Simulation summary

WMoTe3Se, sheet by LAK (remark: doubtful: it includes the strain energy of another functional's geometry) -> mixing energy relative to isostructural WMoSe4 and WMoTe4 sheets 14.84 meV/atom